crystal & space group & system & theory & remark & result & experiment \\
\hline
SrPt2Zn3 & C2/m & - & OFR2 & - & density of states within about 0.4 eV of the Fermi level 0.359 states/eV per atom & - \\
NbMo$_3$Se$_6$Te$_2$ & P3m1 & P = 6 GPa & rev-vdW-DF2 & - & density of states within about 0.4 eV of the Fermi level 0.314 states/eV per atom & - \\
Ir$_2$Ni & Cmcm & - & HSE06 & - & density of states within about 0.4 eV of the Fermi level 0.747 states/eV per atom & - \\
Ag2HgSnTe4 & Pmm2 & - & PBEsol & - & density of states within about 0.4 eV of the Fermi level 0.236 states/eV per atom; energy relative to the I-42m order 21.61 meV/atom & - \\
HfZr2Ni4Ge4 & Immm & -0.5% uniaxial strain along [100] & r2SCAN & - & density of states within about 0.4 eV of the Fermi level 0.405 states/eV per atom; energy relative to the unstrained cell 0.262 meV/atom; uniaxial stress, positive in tension -1.150 GPa & - \\
ScCu$_2$Ni$_2$In & P$\bar{4}$m2 & - & r2SCAN & - & density of states within about 0.4 eV of the Fermi level 0.639 states/eV per atom & - \\
Lu2Br5 & P21/m & -1.5% uniaxial strain along [010] & r²SCAN+SOC & doubtful: the average over energy may be far from the value at the Fermi level itself, and can even change the other way & density of states within about 0.4 eV of the Fermi level 0.358 states/eV per atom & - \\
Y3ScGa2Se6 & Cm & +1.6% biaxial strain in the (100) plane & HSE06 & - & density of states within about 0.4 eV of the Fermi level 0.399 states/eV per atom; energy relative to the unstrained cell 3.858 meV/atom; mean in-plane stress, positive in tension 1.578 GPa & - \\
MnCo$_2$Ni$_9$ & P4/mmm & P = 4 GPa & HSE06 & doubtful & density of states within about 0.4 eV of the Fermi level 0.307 states/eV per atom & - \\
HfTiZr$_2$O$_2$ & P1 & P = 6 GPa & r2SCAN & - & density of states within about 0.4 eV of the Fermi level 0.314 states/eV per atom & - \\
Ca$_2$NiSi$_3$ & P$\bar{6}$2m & - & PBEsol & - & density of states within about 0.4 eV of the Fermi level 0.373 states/eV per atom & - \\
HfZrZn$_{12}$In$_2$ & I4/mmm & same cell size and shape as HfZrPd$_{12}$In$_2$ & HSE06 & - & density of states within about 0.4 eV of the Fermi level 0.373 states/eV per atom & - \\
Y6NbSe12 & R-3 & -3% biaxial strain in the (0001) plane & WC & - & density of states within about 0.4 eV of the Fermi level 0.418 states/eV per atom & - \\
NiAgCu$_{12}$Ge$_2$ & Imm2 & - & N12 & - & density of states within about 0.4 eV of the Fermi level 0.318 states/eV per atom & - \\
Mn$_2$Pd$_3$ & I4/mmm & ↑↑↓ & LDA & - & density of states within about 0.4 eV of the Fermi level 0.562 states/eV per atom; spin polarisation near the Fermi level -1.41 %; largest spin moment on one atom 3.677 μB; energy relative to the parallel start -69.33 meV per Mn atom & Mn2Pd3 (phase not stated): ordered moment 4.3 μB (for Mn, neutron diffraction) \\
Co$_8$Sn & I4/mmm & non-spin-polarized & r2SCAN & - & density of states within about 0.4 eV of the Fermi level 2.115 states/eV per atom; energy relative to the ferromagnetic start 451.6 meV per Co atom & - \\